Calculated properties

an N dangling bond (backed by three Ga) near the interface of SiO2 on the polar faces of GaN (0.9 Å into the GaN from interface 2, the N face, (000-1), of GaN against SiO2, total charge 0, reaction: N-H + H′2 → N-H′ + HH′) was studied in HSE (remark: one path at one site in one model; an end point may not be fully relaxed; not checked against measurements), where its energy of the initial state with respect to a lone neutral passivated site and a free H<sub>2</sub> molecule equals 0.04 eV, its saddle-point energy measured from the neutral passivated site and a gas-phase H<sub>2</sub> molecule at infinite separation equals 2.52 eV and its product-state energy referenced to the isolated neutral passivated defect and gaseous H<sub>2</sub> equals 0.04 eV.